When a C atom (bonded to 1 H at 1.09 Å and 3 Si at 1.85 to 1.86 Å; bonded to the added H; 3.9 Å into the 4H-SiC from the interface at the Si face (0001) of 4H-SiC) at a Si vacancy with added 2 H (charge -2; 3.4 Å into the 4H-SiC from the interface at the Si face (0001) of 4H-SiC) in a stack of SiO2 on 4H-SiC(0001) and (000-1) is calculated with HSE06 (remark: one small model of the interface), the q_C (IAO, ground state) is -1.00 e.